monoclinic AlAs₄Ga₂In in #5 by r2SCAN => calculated band gap E_g 1.1 eV
trigonal Br₆Cs₂IrLi in #164 by PET-OMAD-S (machine-learned potential) => wavenumber of the lowest-lying optical phonon at the Brillouin zone centre (negative if imaginary) 38.23 cm-1
tetragonal GeO₈SnZn₄ in #119, Cd substituting for Zn, substitution level 1/8 by SOGGA => substitutional energy 1.1 eV
trigonal Ba₂ClH₂IO₂ in #156, Se substituting for Cl, substitution level 1/4 by HLE16 => total spin moment per cell 1 Bohr magnetons, maximum local spin moment 0.575 Bohr magnetons
tetragonal NpOSe in #129, neutral vacant Se site, supercell size: 24 atoms by r2SCAN (remark: doubtful) => average DOS within approximately ±0.4 eV of the Fermi level 0.514 states/eV per atom, electron spin polarization in an energy window around E_F 99.60 %
orthorhombic CaZrO3 in Pnma, As substituting for O (4-fold site), 1 in 24 by HSE06 => calculated largest energy gap near the Fermi level 1.966 eV, calculated E_LUMO − E_HOMO 1.686 eV, total spin moment per cell 1 Bohr magnetons, maximum local spin moment 0.361 Bohr magnetons
Fe4Co3PtNi2 in P4mm, (110) surface, 6.0 Å film by r2SCAN (remark: doubtful) => electron spin polarization in an energy window around E_F -66.96 %
Y6RhZn5 in C2/m, Au substituting for Zn (next to 8 Y and 6 Zn), 1 in 15 by HSE06 => substitutional energy -0.9 eV
trigonal Pd₂Te₃ in #164 by PBEsol => average DOS within approximately ±0.2 eV of the Fermi level 0.524 states/eV per atom
rhombohedral GaIn₄Se₂Te₃ in #160 by PET-MAD-S 1.6 (machine-learned potential) (remark: without LO-TO splitting) => highest-frequency Γ mode without LO–TO splitting 133 cm-1
ScPtAgZn in F-43m, (110) surface, 6.8 Å film by LDA => WF 4.0 eV
thortveitite-type calcium pyroarsenate (110) surface in #12, 11.1 Å thick layer by HISS (remark: doubtful: the cells may differ in a second way, such as a distortion that only some of them made, so their differences needn't come from the stated change) => calculated band gap E_g 6.7 eV
WC-type NbN in P-6m2, Pt substituting for Nb, 1 in 18 by SOGGA => average DOS within approximately ±0.4 eV of the Fermi level 0.158 states/eV per atom
tetragonal Ni₆P₂Sr in #123, neutral antisite Ni on the P sublattice, supercell size: 36 atoms by r2SCAN => average DOS within approximately ±0.4 eV of the Fermi level 0.941 states/eV per atom, electron spin polarization in an energy window around E_F -32.83 %, maximum local spin moment 0.879 Bohr magnetons
CsRbH2Br4 in I422 by SCAN+rVV10 => heat of formation -1.3 eV/atom
Hf3FeCo8 in R3m, neutral Co-on-Hf antisite (next to 12 Co, 1 Fe and 3 Hf), 36-atom cell by r2SCAN => average DOS within approximately ±0.4 eV of the Fermi level 0.878 states/eV per atom, electron spin polarization in an energy window around E_F -52.63 %, total spin moment per cell 42.78 Bohr magnetons, maximum local spin moment 3.155 Bohr magnetons
tetragonal Ni₂PtW (100) surface in #119, 5.5 Å thick layer by vdW-DF3-opt1 (remark: doubtful: it includes the strain energy of another functional's geometry) => surface energy 3.1 J/m2
CaWO4 in P2/c, (010) surface, 5.8 Å film by PBEsol => calculated band gap E_g 4.3 eV
orthorhombic Ni₃Pt₃Ti₂ in #47, neutral antisite Ti on the Pt sublattice (next to 6 Ni, 2 Pt and 4 Ti), 32-atom simulation cell, with respect to the elemental phases by vdW-DF2 (remark: doubtful: it includes the strain energy of another functional's geometry) => E_f 1.2 eV
MgZr3 in R-3m by PET-MAD-S 1.6 (machine-learned potential) => incompressibility 64 GPa
tetragonal Fe₇Ni in #123 by WC => average DOS within approximately ±0.4 eV of the Fermi level 1.070 states/eV per atom, electron spin polarization in an energy window around E_F -4.20 %, maximum local spin moment 2.438 Bohr magnetons
BeCdSSe in P3m1, (11-20) surface, 17.1 Å film by r2SCAN => surface energy -0.1 J/m2
rhombohedral Ga₄InPSb₄ (112̄0) surface in #160, 8.6 Å thick layer by BLYP (remark: doubtful: it includes the strain energy of another functional's geometry) => surface energy 0.2 J/m2
orthorhombic CaLa₃Pt₂ (110) surface in #26, 13.0 Å thick layer by r2SCAN => WF 2.6 eV
trigonal CuS₂Y (112̄0) surface in #156, 5.8 Å thick layer by vdW-DF-cx => ionisation energy 4.4 eV
rhombohedral MnPdS₂ (112̄0) surface in #166, 9.3 Å thick layer by N12 => net magnetization 0.7 μ_B/atom
SrRhAuGa2 in P4/nmm, (110) surface, 6.5 Å film by PBEsol => surface energy 1.2 J/m2
Hf2Co2Au in P4/mbm, (100) surface, 10.4 Å film by r²SCAN+rVV10 => WF 3.9 eV
tetragonal AgMg₆Rh (100) surface in #139, 9.1 Å thick layer by sX-LDA (remark: doubtful: it includes the strain energy of another functional's geometry) => surface energy 1.0 J/m2
monoclinic BiS₄Sb in #8 by r²SCAN+D3(BJ) (remark: doubtful) => hole effective mass (harmonic mean over directions) 0.324 mₑ
orthorhombic GaIn₃N₅Sc (100) surface in #44, 6.9 Å thick layer by r²SCAN+D3(BJ)-ATM (remark: doubtful: the cells may differ in a second way, such as a distortion that only some of them made, so their differences needn't come from the stated change) => EA 4.3 eV
cubic Au₃HfNaTe₄ in #215, neutral antisite Hf on the Na sublattice, supercell size: 36 atoms by r2SCAN => average nearest-neighbor outward relaxation at the defect site -0.231 Å, max. displacement of host atoms 0.231 Å